hexagonal Cu12Al3Sn (#187) by MGGAC → DOS near E_F (about ±0.4 eV) 0.275 states/eV per atom
titanite-type CaGe2O5 (#15) by DD-PBE0 → calculated widest band gap in the vicinity of the Fermi level 5.704 eV, calculated energy of the lowest unoccupied state relative to the highest occupied state 5.704 eV
Ba6Pd2Zn (P-31m) by MACE-MPA-0 (machine-learned potential) → elastic stiffness constant C44 7.14 GPa, ν_VRH 0.292, longitudinal wave speed c_L in a polycrystal 2.364 km s⁻¹, transverse sound velocity v_t of the polycrystalline aggregate 1.282 km s⁻¹, Debye temperature Θ_D from the average sound velocity 116.8 K
tetragonal CaCu2Al2 (#139) by r2SCAN meta-GGA (remark: doubtful) → DOS near E_F (about ±0.2 eV) 0.424 states/eV per atom
Al3GaN4 (I-42m) by DFT (PBEsol) → volume per atom 11 A^3/atom
monoclinic Au2Ag3(001) slab (#12), slab thickness = 13.6 Å by r2SCAN meta-GGA → DOS near E_F (about ±0.2 eV) 0.250 states/eV per atom
trigonal In3Al3PSb5 (#156), neutral phosphorus-on-aluminum antisite (site 2 of 3), 36-site supercell, all Δμ = 0 relative to the elemental phases by SevenNet-l3i5 (machine-learned potential) → E_form 1.1 eV
hexagonal Ti2CuAl3(10-10) slab (#194), slab thickness = 13.3 Å by r2SCAN meta-GGA → average nearest-neighbor distance 2.591 Å, geometric slab thickness excluding atomic radii 12.21 Å, minimum interatomic distance 2.442 Å
trigonal Ru2Co3Ni5 (#156) by r2SCAN meta-GGA (remark: doubtful: it includes the strain energy of another functional's geometry) → enthalpy of formation 0.1 eV atom⁻¹
AgCoF4 (Cmmm), (010) surface, 3.6 Å film by HSE06 hybrid DFT (remark: not the ground state) → IP 8.5 eV
monoclinic Au4Sn2Bi3(010) slab (#12), slab thickness = 8.4 Å by r2SCAN meta-GGA → DOS near E_F (about ±0.2 eV) 0.436 states/eV per atom
tetragonal RuAgO4 (#88) by AM05 → DOS near E_F (about ±0.4 eV) 0.504 states/eV per atom
monoclinic YSc2AlN4 (#12), neutral yttrium-on-aluminum antisite, 32-site supercell, all Δμ = 0 relative to the elemental phases by DFT-LDA (remark: doubtful: it includes the strain energy of another functional's geometry) → E_form -1.9 eV
SrHfP2 (R3m), (11-20) surface, 5.7 Å film by PET-MAD-S 1.6 (machine-learned potential) → surface formation energy 1.2 J m⁻²
WRhAl2 (Cmmm) by DFT (PBEsol) → bulk modulus B 205 GPa
cubic Cr (chromium metal) (#229), (311) surface plane, slab thickness = 6.4 Å by HSE06 hybrid DFT → electron work function 4.2 eV; vs measured: Cr (Im-3m): work function 4.4 eV (Richardson-Dushman fit, thermionic emission)
monoclinic Rb2SrSn2S4 (#12) by DFT-LDA → enthalpy of formation -1.3 eV atom⁻¹
MgBe2N2 (P-3m1), (10-11) surface, 11.4 Å film by DFT (PBEsol) → surface formation energy 1.2 J m⁻²
tetragonal ordered Hf0.5Ti0.5MoWO9 (#107) by HISS (remark: doubtful: it includes the strain energy of another functional's geometry) → E_mix (ref. TiMoWO9 and HfMoWO9, both P4mm) -55.40 meV atom⁻¹
tetragonal V8Ni(100) slab (#139), slab thickness = 8.7 Å by HSE06 hybrid DFT (remark: doubtful: it includes the strain energy of another functional's geometry) → surface formation energy 3.2 J m⁻²
hexagonal SrPdP(11-20) slab (#187), slab thickness = 10.2 Å by DFT (PBEsol) → surface formation energy 1.2 J m⁻²
Pb2HgO2Cl2 (C2/m) by MACE-MPA-0 (machine-learned potential) → Hill shear modulus 9.54 GPa, Young's modulus E in the Hill approximation 26.20 GPa, ν_VRH 0.373, longitudinal wave speed c_L in a polycrystal 2.516 km s⁻¹, transverse sound velocity v_t of the polycrystalline aggregate 1.133 km s⁻¹, Debye temperature Θ_D from the average sound velocity 133.9 K
tetragonal Ta2Se (#129), chlorine at the selenium position, 1 out of 8 by DFT-LDA → DOS near E_F (about ±0.4 eV) 0.641 states/eV per atom
trigonal MgBeZn2Te4 (#156), antimony at the zinc position (site 1 of 2), 1 out of 8 by DD-RSH-CAM → calculated widest band gap in the vicinity of the Fermi level 0.757 eV, calculated energy of the lowest unoccupied state relative to the highest occupied state 0.408 eV, net spin magnetization integrated over the cell 1 μB, largest local spin magnetic moment μ_spin 0.425 μB
monoclinic TiCo2Se3 (#11) by rVV10 → DOS near E_F (about ±0.4 eV) 0.886 states/eV per atom, spin polarisation near the Fermi level -12.80 %, largest local spin magnetic moment μ_spin 1.203 μB
monoclinic ordered RbKAgAs0.75P0.25 (#8) by HSE06 hybrid DFT → mass per unit volume 3.888 g/cm^3, average nearest-neighbor distance 2.986 Å, cell parameter a 12.79 Å, b 12.31 Å, lattice parameter c 7.987 Å, β (conventional cell) 126.4 °
orthorhombic Ta3W2Mo3(010) slab (#71), slab thickness = 11.2 Å by r2SCAN meta-GGA → surface formation energy 3.1 J m⁻²
monoclinic Ba2Cu4Zn5(001) slab (#12), slab thickness = 18.7 Å by DFT (PBEsol) → calculated electronic band gap 0.0 eV
monoclinic Pt4NiCuAl9 (#8) by HSE06 hybrid DFT → DOS near E_F (about ±0.4 eV) 0.373 states/eV per atom
orthorhombic K2TlAgH4 (#44) by PET-MAD-S 1.6 (machine-learned potential) → Hill shear modulus 17.09 GPa, Young's modulus E in the Hill approximation 41.00 GPa, highest phonon frequency at q = 0 for the cell used in the calculation 1344 cm-1, ν_VRH 0.200, longitudinal wave speed c_L in a polycrystal 3.166 km s⁻¹, transverse sound velocity v_t of the polycrystalline aggregate 1.940 km s⁻¹
C15 TaV2 (#227), titanium at the vanadium position, 1 out of 16 by HSE06 hybrid DFT → energy of substitution 0.9 eV
orthorhombic NbVO5 (#62), zirconium at the vanadium position, 1 out of 4 by DFT (PBEsol) → energy of substitution 0.6 eV